Crystal & Space group & System & Functional & Remark & Result \\
\hline
O$_9$Si$_3$SnSr & P$\bar{6}$c2 & electron carriers & r2SCAN with spin–orbit coupling & - & Seebeck coefficient at 900 K and a carrier concentration of 1e+18 cm⁻³ -549 μV K⁻¹; Seebeck coefficient at 900 K and a carrier concentration of 1e+19 cm⁻³ -352 μV K⁻¹; Seebeck coefficient at 900 K and a carrier concentration of 1e+20 cm⁻³ -170 μV K⁻¹ \\
CaS$_7$Y$_4$ & Cm & - & r2SCAN & - & ε$_s$ 21.8 \\
CuF$_5$Y & C2/c & temperature: 300 K & r2SCAN & - & lattice contribution to the thermal conductivity parallel to a 3.6 W/m-K; κ$_{ph}$ ∥ b 1.7 W/m-K; lattice part of the thermal conductivity along c 3.0 W/m-K \\
terbium bismuthide & Fm$\bar{3}$m & positive charge carriers (holes) & r2SCAN with spin–orbit coupling & The undoped crystal's own electrons and holes change the coefficient by 10 μV/K or more up to 10²¹ per cm³ at 300 K, up to 10²¹ at 600 K and up to 10²¹ at 900 K, and the second set's often at heavier doping and lower temperature too. Those values, of which some even have their sign reversed, hang on the overlap, and on giving electrons and holes the same relaxation time. r2SCAN can close a real gap. In the DFT code and without spin-orbit coupling, HSE06 gives these bands no gap & Seebeck coefficient at 600 K and a carrier concentration of 1e+18 cm⁻³ -13 μV K⁻¹; Seebeck coefficient at 600 K and a carrier concentration of 1e+19 cm⁻³ -13 μV K⁻¹; Seebeck coefficient at 600 K and a carrier concentration of 1e+20 cm⁻³ -12 μV K⁻¹; Seebeck coefficient at 600 K and a carrier concentration of 1e+21 cm⁻³ 1 μV K⁻¹ \\